Calculated properties

| crystal | space group | theory | result |
|---|---|---|---|
| villiaumite (NaF) | - | PBE | net spin moment 0.0 Bohr magnetons per atom |
| Ca2Pd2In | C2/c | r2SCAN | formation energy per atom -0.8 eV/atom |
| ordered Na0.4Li0.6BO2 | P2_1/c | HSE06 | computed minimum direct band gap 6.91 eV; crystal density 2.34 g/cm^3 |
| RbGaS2 | C2/c | PBE | crystal density 2.97 g/cm^3; formation energy with respect to competing phases 24 meV atom⁻¹; cohesion energy 3.42 eV/atom |